First-principles data

| Compound | Symmetry | Theory | Remark | E_mix (ref. Sr2Ag2ZrS5 and Sr2Ag2ZrSe5, both C2/m) [meV/atom] |
|---|---|---|---|---|
| Sr2Ag2ZrSe4S | Cm | DFT-HSE06 | - | 3.429 |
| Sr2Ag2ZrSe3S2 | C2/m | r²SCAN+rVV10 | doubtful: it includes the strain energy of another functional's geometry | 7.242 |